When a neutral S vacancy (site 3 of 3) in MoVS3Se in P3m1 (24-atom cell, from the pure elements) is calculated with PET-OMat-S (machine-learned potential) (remark: doubtful: it includes the strain energy of another functional's geometry), the E_form is 2.9 eV.
We ran SevenNet-0+D3(BJ) (machine-learned potential) on a neutral selenium-site vacancy (V_Se) (next to 3 Sb) in rhombohedral BiSbSe3 in No. 160 (35-atom cell, from the pure elements) and found that its E_form is 1.2 eV.
When a neutral interstitial carbon atom (C_i) in B2 RuSi (32-atom cell, Si-rich) is calculated with r²SCAN+rVV10 (remark: doubtful: it includes the strain energy of another functional's geometry), the E_form is 4.0 eV.
We ran MACE-MPA-0+D3(BJ) (machine-learned potential) on a neutral tellurium-site vacancy (V_Te) (next to 3 Hg and 1 Zn) in trigonal HgZn2SeTe2 in No. 156 (24-atom cell, from the pure elements) and found that its E_form is 1.0 eV.
We ran PBEsol on a neutral titanium-on-silicon antisite defect (Ti_Si) in monoclinic TiSiGe in No. 13 (24-atom cell, from the pure elements) and found that its E_form is 0.9 eV.
When a neutral tin-on-hafnium antisite defect (Sn_Hf) (8-fold site) in tetragonal Hf2SnSiO8 in No. 119 (24-atom cell, from the pure elements) is calculated with r²SCAN+rVV10, the E_form is 6.7 eV.
We ran AM05 on a neutral Mo vacancy (next to 1 Ge and 9 Si) in Mo3GeSi5 in Fmm2 (27-atom cell, from the pure elements) (remark: doubtful: it includes the strain energy of another functional's geometry) and found that its E_form is 4.1 eV.
When a neutral O vacancy in cubic CsO4Cl in F-43m (24-atom cell, from the pure elements) is calculated with MACE-MPA-0 (machine-learned potential), the E_form is 0.5 eV.
When a neutral scandium-site vacancy (V_Sc) in rhombohedral ordered Sc0.5In0.5N in No. 166 (28-atom cell, from the pure elements) is calculated with PBE, the E_form is 8.5 eV.
We ran PBEsol on a neutral iridium-site vacancy (V_Ir) (site 4 of 6) in monoclinic Ti5MoIr6 in No. 6 (24-atom cell, from the pure elements) and found that its E_form is 2.4 eV.
When a neutral P vacancy in GaP in R-3m (under +0.75% of biaxial strain in the (0001) plane, 28-atom cell, P-rich) is calculated with PBE, the E_form is 2.4 eV.
When a neutral sodium-site vacancy (V_Na) (site 3 of 3) in rhombohedral Na3GdBr6 in No. 146 (30-atom cell, from the pure elements) is calculated with MACE-MPA-0 (machine-learned potential), the E_form is 2.9 eV.